Computed values

r²SCAN predicts that an O atom (bonded to 3 In; 2.65 Å from the defect) at an O vacancy (charge 0; the missing O was bonded to 2 In and 1 Ga; nearest metals In at 1.5 Å, Ga at 1.7 Å, In at 2.5 Å, Zn at 3.2 Å and In at 3.5 Å) in reduced-density amorphous InGaZnO4 (ρ = 5.53 g cm⁻³) (remark: not checked against measurements; a learned potential made the glass; with the core hole its sign may differ) has an initial-state O 1s binding-energy shift (relative to its element's mean in the defect-free film) of -0.07 eV and an initial-state O 1s binding-energy shift (relative to the same atom without the defect) of 0.18 eV.